Simulation summary

| Compound | Symmetry | System | Theory | Result |
|---|---|---|---|---|
| LiMgAlMo3O12 | P-1, No. 2 | - | r2SCAN | calculated Kane energy of the transition across the least direct gap 0.00 eV |
| orthorhombic Gd2TiO5 | - | - | r2SCAN+U | calculated Kane energy of the transition across the least direct gap 0.36 eV; calculated height of the onset of absorption above the band gap 0.18 eV; birefringence at 589 nm 0.022; refractive index at 589 nm 2.18 |
| Sr2SbCl | I41/amd, No. 141 | - | r2SCAN | calculated Kane energy of the transition across the least direct gap 1.21 eV |
| HgCd3Se4 | P-43m, No. 215 | - | r2SCAN | calculated Kane energy of the transition across the least direct gap 9.59 eV |
| GeTe | Pnma, No. 62 | gap: HSE06, wavelength: 589, thickness: 500 | r2SCAN+D4 | calculated Kane energy of the transition across the least direct gap 0.04 eV |
| Ti3SnO8 | P2, No. 3 | - | r2SCAN | calculated Kane energy of the transition across the least direct gap 0.00 eV |
| olivine-type NaLuGeO4 | - | gap: HSE06, wavelength: 589, thickness: 500 | r2SCAN | calculated Kane energy of the transition across the least direct gap 0.00 eV |
| CdAlSbTe | R3m, No. 160 | - | r2SCAN | calculated Kane energy of the transition across the least direct gap 9.51 eV |
| monoclinic NaSbS2 | C2/c | gap: HSE06, wavelength: 589, thickness: 500 | r2SCAN+rVV10 | calculated Kane energy of the transition across the least direct gap 0.00 eV |
| InO(OH) | Pmn21, No. 31 | - | r2SCAN | calculated Kane energy of the transition across the least direct gap 1.19 eV |
| MgSb2O6 | P42/mnm | - | r2SCAN | calculated Kane energy of the transition across the least direct gap 0.00 eV |
| CuMnVO4 | Cmcm | gap: HSE06, wavelength: 589, thickness: 500 | r2SCAN+U | calculated Kane energy of the transition across the least direct gap 0.07 eV |